DFT results

- CuSi(001) [Immm]: the study of adsorption in BEEF-vdW (on RPBE's structures) BEEF-vdW error estimate for E_ads(H) 0.35 eV, BEEF-vdW error estimate for E_ads(S) 0.09 eV, Bayesian error estimate (BEEF-vdW) for the difference in hydrogen and sulfur adsorption energies 0.35 eV
- TmPd5Si(112) [P4/mmm]: the study of adsorption in BEEF-vdW (on RPBE's structures) BEEF-vdW error estimate for E_ads(H) 0.10 eV, BEEF-vdW error estimate for E_ads(S) 0.18 eV, Bayesian error estimate (BEEF-vdW) for the difference in hydrogen and sulfur adsorption energies 0.12 eV